DFT results

SeH + SH dissociation channel of the isolated SeH(SH) molecule by PBE0-D3(BJ)//ωB97X-D3(BJ) (remark: not checked against measurements) -> D_0 2.40 eV
SiI3 → SiI2 + I (gas phase) by ωB97M-V//ωB97X-D3(BJ) (remark: not checked against measurements) -> D_0 1.38 eV
Hf(SH)3 + SH dissociation channel of the isolated Hf(SH)4 molecule by ωB97M-V//ωB97X-D3(BJ) (remark: not checked against measurements) -> D_0 4.12 eV
the gas-phase dissociation RuF2Cl → RuFCl + F by r²SCAN-D4//ωB97X-D3(BJ) (remark: not checked against measurements) -> D_0 3.69 eV
gas-phase dissociation WF6(SMe2) → WF5(SMe2) + F by B2GP-PLYP-D3(BJ)//ωB97X-D3(BJ) (remark: not checked against measurements) -> D_0 3.87 eV
Sb(NH2)(g) dissociating to Sb(g) and NH2(g) by CCSD(T)//ωB97X-D3(BJ) (remark: not checked against measurements; a ground state's spin is unsure) -> D_0 2.25 eV
gas-phase dissociation MoCpF → MoF + Cp by PBE0-D3(BJ)//ωB97X-D3(BJ) (remark: not checked against measurements) -> D_0 3.91 eV
the gas-phase dissociation nBuSH → CH3CH2CH2CHSH + H, parent molecule: 1-butanethiol by ωB97M-V//ωB97X-D3(BJ) (remark: not checked against measurements) -> D_0 3.96 eV
gas-phase dissociation HfCp2(OH)2 → HfCp(OH)2 + Cp by B2GP-PLYP-D3(BJ)//ωB97X-D3(BJ) (remark: not checked against measurements) -> D_0 3.84 eV
CoH2F → CoHF + H (gas phase) by CCSD(T)//ωB97X-D3(BJ) (remark: not checked against measurements; some of this molecule's thresholds have a large triples correction; a ground state's spin is unsure; a species has a lower, rearranged form) -> D_0 0.93 eV
gas-phase dissociation SiMe3(CH2Ph) → SiMe2(CH2Ph) + CH3 by ωB97M-V//ωB97X-D3(BJ) (remark: not checked against measurements) -> D_0 4.02 eV
the gas-phase dissociation Ta(allyl)Cl4 → TaCl4 + allyl by B2GP-PLYP-D3(BJ)//ωB97X-D3(BJ) (remark: not checked against measurements) -> D_0 2.08 eV
W(CO) + CO dissociation channel of the isolated W(CO)2 molecule by PBE0-D3(BJ)//ωB97X-D3(BJ) (remark: not checked against measurements; a ground state's spin is unsure) -> D_0 2.32 eV
the gas-phase dissociation Zr(OMe)4(OH2) → Zr(OMe)4 + H2O by ωB97M-V//ωB97X-D3(BJ) (remark: not checked against measurements) -> D_0 0.39 eV
gas-phase dissociation Hdmamp → (CH3)2NCHC(CH3)2OH + H, parent molecule: 1-dimethylamino-2-methyl-2-propanol by ωB97M-V//ωB97X-D3(BJ) (remark: not checked against measurements) -> D_0 3.89 eV
gas-phase dissociation NiCl2(NMe3) → NiCl2 + NMe3 by ωB97M-V//ωB97X-D3(BJ) (remark: not checked against measurements) -> D_0 1.38 eV
gas-phase dissociation MoPhCl5 → MoPhCl4 + Cl by r²SCAN-D4//ωB97X-D3(BJ) (remark: not checked against measurements) -> D_0 1.44 eV
gas-phase dissociation SiH3(NHMe) → SiH3 + NHMe by PBE0-D3(BJ)//ωB97X-D3(BJ) (remark: not checked against measurements) -> D_0 3.87 eV
gas-phase dissociation GaCl(NEtMe) → GaCl + NEtMe by PBE0-D3(BJ)//ωB97X-D3(BJ) (remark: not checked against measurements) -> D_0 0.81 eV
the gas-phase dissociation SiBrI → SiI + Br by PBE0-D3(BJ)//ωB97X-D3(BJ) (remark: not checked against measurements) -> D_0 3.61 eV
the gas-phase dissociation Mo(EtCp)(CO)2 → Mo(EtCp)(CO) + CO by ωB97M-V//ωB97X-D3(BJ) (remark: not checked against measurements) -> D_0 1.95 eV
InH2I → InHI + H (gas phase) by ωB97M-V//ωB97X-D3(BJ) (remark: not checked against measurements) -> D_0 2.91 eV
the gas-phase dissociation AlH(nPr) → Al(nPr) + H by PBE0-D3(BJ)//ωB97X-D3(BJ) (remark: not checked against measurements) -> D_0 2.06 eV
WH2F → WH2 + F (gas phase) by ωB97M-V//ωB97X-D3(BJ) (remark: not checked against measurements) -> D_0 5.87 eV